Calculated properties

When the reaction In* + 3 F* + 2 H2O(g) → In vacancy + InF(OH)2(g) + 2 HF(g) at a top In atom (originally bonded to 6 F) on (01-12) InF$_3$ surface (1.17 nm² supercell) is calculated with RPBE//r2SCAN+rVV10 (remark: r2SCAN+rVV10 missed its lab check on which materials etch), the overall ΔE per removed atom is 3.85 eV.
When the V$_\text{Al}$–Y$_\text{Al}$ complex in alpha-Al$_2$O$_3$ [R-3c] (charge 0, spin 1/2, about C1 symmetry, nucleus: Al with 6 O at 1.86 to 1.97 Å, part of the defect, 3.64 Å from the atom with the most spin) is calculated with HSE06 (remark: a lower, rearranged state exists; the isotropic part lacks core polarization), the a$_{iso}$(²⁷Al) is -0.47 MHz and the ²⁷Al anisotropic hyperfine constant b (A∥ = a + 2b) is 0.39 MHz.
When an O atom (bonded to 2 In and 2 Zn; 3.41 Å from the defect) at interstitial H (charge +1; as a hydroxyl; nearest metals Zn at 2.4 Å, Ga at 2.5 Å, In at 2.7 Å, In at 2.7 Å and In at 3.0 Å) in amorphous In-Ga-Zn oxide (In:Ga:Zn = 5:1:6) is calculated with LAK on r2SCAN geometries (remark: such values missed their lab check; a learned potential made the glass; includes a lasting rearrangement of the glass; the sign means little, as η is near 1), the ¹⁷O quadrupolar coupling constant C_Q is 0.78 MHz.
We ran LAK on r2SCAN+rVV10 geometries on Os-doped 2H-WSe$_2$ (P63/mmc) with 4.17% of W sites substituted (6.7×10²⁰ cm⁻³) (bulk vdW solid, neutral dopant array, undoped-host lattice parameters from r2SCAN+rVV10, site point group mm2, SOC off) (remark: not checked against measurements) and found that its energy of the lowest split conduction-band-edge level in the doped crystal relative to the undoped edge is -0.159 eV, its spectral weight of the lowest CBM-derived level is 24 %, its energy shift on doping of the second-lowest component of the split conduction band minimum is -0.098 eV, its spectral weight of the second-lowest level of the split conduction band edge is 19 %, its doping-induced conduction band edge shift ΔE$_c$ for the third split level from the bottom is -0.007 eV and its spectral weight of the third-lowest CBM-derived level is 29 %.
When F at a vacancy trap on the C sublattice of CTi [Fm-3m] (nearest neighbors of F: 6 Ti) is calculated with RPBE on rescaled r2SCAN geometries (remark: not checked against measurements), the ZPE-uncorrected E$_{bind}$(F_i–vacancy) with attraction taken as positive is 3.12 eV and the trapping energy of interstitial fluorine at the vacancy (positive if trapping is favourable, including r2SCAN zero-point energy) is 3.12 eV.
We ran ωB97M-V//ωB97X-D3(BJ) on an intermediate of the gas-phase ligand exchange Pt(CH2CHCH2)2 + GeH4 → PtH(CH2CHCH2) + GeH3CH2CHCH2 (singlet, whose only reacting bonds are the old Pt-C and the new Pt-H) (remark: not checked against measurements) and found that its ΔH_298 with respect to the isolated reactants is -10.9 kJ mol⁻¹.
When the point defect V$_\text{Al}^{0}$ in AlSc [Pm-3m] is calculated with PBEsol on r2SCAN geometries (remark: not checked against measurements), the formation energy referenced to bulk Al is 1.51 eV.
We ran TASK on Au on Si's site near the interface of pseudomorphic Si0.75Ge0.25 on Si(001) (2.1 Å deep in Si$_{0.75}$Ge$_{0.25}$, measured from interface 1, 4-fold coordinated by Si) (remark: one site in one model; one charge is only metastable) and found that its energy of the +1/0 transition level relative to the valence-band edge of Si$_{0.75}$Ge$_{0.25}$ is -0.04 eV and its energy of the -1/-2 transition level relative to the valence-band edge of Si$_{0.75}$Ge$_{0.25}$ is 0.84 eV.
When a Zn atom (neighbours O at 1.94, 1.97 and 2.02 Å; H at 1.68 Å; nearest metal Zn at 2.94 Å; 1.68 Å from the defect) at an O vacancy holding one H (charge +1; as H on metal; the missing O was bonded to 2 In and 2 Zn; nearest metals Zn at 1.9 Å, In at 2.3 Å, Zn at 2.6 Å, In at 2.7 Å and Zn at 3.1 Å) in In-Zn-O in the amorphous phase (In:Zn at. ratio 1:2) is calculated with LAK ΔSCF on r2SCAN geometries (remark: not checked against measurements; a learned potential made the glass; without the cell's charged background, about 0.2 eV higher per unit of positive charge), the XPS chemical shift ΔE$_b$ of the Zn 2p level relative to its mean in the defect-free film is 0.46 eV.
When the point defect Ru$_\text{Zr}$ in m-O$_2$Zr (charge +2, spin 1, about C1 symmetry, nucleus: Ru with 7 O at 1.84 to 2.15 Å, part of the defect and with the most spin) is calculated with HSE06 (remark: transition-metal guests' couplings missed their lab check; the ground state is unsure; the orbital term is left out, and may be large), the ¹⁰¹Ru isotropic hyperfine constant is 64.6 MHz and the b(¹⁰¹Ru) [A∥ = a + 2b] is -8.90 MHz.
We ran PBE0-D3(BJ)//ωB97X-D3(BJ) on gas-phase DEA of Mg(OH)(Me-amd) releasing the Me-amd⁻ anion and neutral Mg(OH) (Me-amd: N,N'-dimethylacetamidinato) (remark: not checked against measurements) and found that its 0 K thermochemical threshold energy is 2.56 eV.
We ran rev-vdW-DF2 on SiH_ads on iridium (100) and found that its d$_{min}$(Si–Ir), adsorbate Si to surface Ir is 2.44 Å and its internal Si-H bond length of the adsorbate is 1.50 Å.
When the point defect Cu$_\text{Y}$ in cubic O$_3$Y$_2$ [Ia-3] (Y site in a shell of 6 O, mean radius 2.28 Å, charge states 0 and -1 with net moments of 2 μB and 1 μB respectively, the -1 state being metastable) is calculated with HISS, the ΔQ in the one-dimensional configuration coordinate diagram (0/-1) is 3.05 amu^½ Å and the ΔR$_{max}$ between charge states 0 and -1 is 0.40 Å.
When one calcium atom on an unsupported, defect-free monolayer of 1H-MoSe$_2$ is calculated with HSE06+rVV10 on r2SCAN+rVV10 geometries (remark: the same calculation in r2SCAN+rVV10 missed its lab check), the E$_{ads}$ at the most favorable site, referenced to the isolated atom, positive for binding is 1.22 eV and the saddle-point energy for passing through, measured from the free-atom limit is 2.44 eV.
When the etch step (*O)SiF3 + HF(g) + NH3(g) → *OH + NH3(g) + SiF4(g) (HF breaking the last Si-O back bond, with NH3 as the proton's relay; once the site has reacted with 1 HF) on OH-covered amorphous SiO$_2$ (4.1 nm⁻²) (Si site with initial d(Si–F) = 1.56, 1.57, 1.57 Å and d(Si–O) = 1.59 Å, 1.45 nm² supercell) is calculated with ωB97M-V//r2SCAN+rVV10 with a CCSD(T) cluster correction (remark: r2SCAN+rVV10 missed its lab check on barriers; a barrierless path may exist; a higher saddle may lie on the way; one patch of a glass that a learned potential made; one site of one small amorphous model; the product is barely a minimum; the saddle covers only a later part of the step; the saddle covers only part of the step; the surface is metastable, as it has a lower form), the reverse activation energy from the adsorbed products is 0.06 eV.
We ran r2SCAN with HSE06 band edges on the point defect Li$_\text{Al}$ in Al$_8$As$_7$Sb [F-43m] (ordered alloy, 16e Wyckoff site, 4-fold As coordination, average bond length 2.48 Å) (remark: a further charge may be stable) and found that its highest stable defect charge state is -1 e and its lowest value of q among the stable charge states is -2 e.
We ran rev-vdW-DF2 on an ordered monolayer of the carboxylic acid C7H5F9O2 (R-COOH → RCOO* + ½ H2, R = 1H,1H,2H,2H-perfluorohexyl) on clean Co(0001) (1-molecule cell, 2.72 molecules/nm²) (remark: not checked against measurements) and found that its per-molecule reaction energy ΔE$_r$ (from the uncoated surface and gaseous reactant, ΔE$_r$ < 0 favorable) is -1.34 eV, its reaction energy per unit area relative to the uncoated surface and gas-phase molecules (negative = favorable) is -3.7 eV/nm² and its work function of the surface without the monolayer is 5.23 eV.
When Cu diffusing along the Σ7 (321) grain boundary with symmetric tilt about [-111] in face-centred cubic Rh is calculated with RPBE (remark: the same calculation in r2SCAN missed its lab check), the vacancy-mediated migration barrier of substitutional Cu on Rh sites along [-111], as an Cu–vacancy pair is 0.82 eV, the vacancy-mediated migration barrier of substitutional Cu on Rh sites along [1-45], as an Cu–vacancy pair is 0.82 eV and the migration activation energy E$_m$ of interstitial(cy) Cu parallel to [-111] is 1.49 eV.
We ran r2SCAN on r2SCAN+rVV10 geometries on Si_In-substituted γ-InSe (R3m) at an Si fraction of 3.12% on the In site, 5.3×10²⁰ cm⁻³ (bulk layered crystal, periodic neutral dopants, site beside 3 Se and 1 In (upper half of its layer, along z), undoped r2SCAN+rVV10 lattice, site symmetry 3m, no SOC) (remark: the same calculation in HSE06 missed its lab check; another form is close in energy, and other methods may prefer it; the sampled k-points may miss some valleys) and found that its absorption-edge upshift ΔE (undoped host + jellium, same electron concentration n) is 0.875 eV, its optical mass of the pristine host at the same free-electron density with compensating jellium is 0.344 m_0 and its unscreened plasma frequency of the undoped host with the same number of electrons in a jellium background is 1.46 eV.
When Fe on Al's site in AuAl2 [Fm-3m] is calculated with optB86b-vdW on r2SCAN geometries (remark: not checked against measurements), the Fe impurity formation energy, referenced to bulk Fe and bulk Al is 1.71 eV.
When the gas-phase dissociative electron attachment e⁻ + Mg(OH)(Me-amd) → Mg(Me-amd) + OH⁻ (Me-amd: N,N'-dimethylacetamidinato) is calculated with B2GP-PLYP-D3(BJ)//ωB97X-D3(BJ) (remark: not checked against measurements), the 0 K thermochemical threshold energy is 3.16 eV.
We ran r2SCAN on an O atom (bonded to 2 Ga and 1 Zn; 3.37 Å from the defect) at interstitial H (charge +1; as a hydroxyl; nearest metals Zn at 2.3 Å, In at 2.6 Å, Ga at 2.8 Å, Zn at 2.9 Å and Ga at 2.9 Å) in a-InGaZnO (In:Ga:Zn = 1:3:2) (remark: such values missed their lab check; a learned potential made the glass; includes a lasting rearrangement of the glass) and found that its ¹⁷O quadrupolar coupling constant C_Q is -5.36 MHz and its quadrupolar asymmetry parameter η$_Q$ is 0.61.
When the etch step (*Ge)GeCl3 + *Si-Cl → *Ge-*Si + GeCl4(g), where the two that stay were already bonded before the step (GeCl4 leaving, with a neighbour's Cl; once the site has reacted with 2 HCl) on (100) surface of Si$_{0.5}$Ge$_{0.5}$ in the 2×1 reconstruction with one Cl at each end of every dimer (Ge site with initial bond lengths Ge–Cl 2.15, 2.15, 2.16 Å and Ge–Ge 2.49 Å, 2.49 Å bond cleaved, 1.22 nm² cell) is calculated with HSE06-D3(BJ)//r2SCAN+rVV10 with a ωB97M-V cluster correction (remark: r2SCAN+rVV10 missed its lab check on desorption; includes the strain of a crowded layer; may include the relief of strain in an etched pit; one random arrangement of the alloy), the reaction energy to separated products is 2.04 eV.
When a shorted capacitor of wurtzite Al0.86Sc0.14N (0001) between WSi2(110) electrodes (8 cation planes thick, ordered alloy with zigzag chains of the rarer cation, tetragonal WSi2 strained to fit the film, abrupt single-domain model) is calculated with PBEsol with a finer k-mesh on r2SCAN+rVV10 geometries (remark: the same calculation in r2SCAN+rVV10 missed its lab check; the electrode is strained by up to 7.7%; an electrode reconstructed; includes any change in the interface's bonding), the n-type SBH difference between polarization states (away from minus toward the electrode) is -0.39 eV.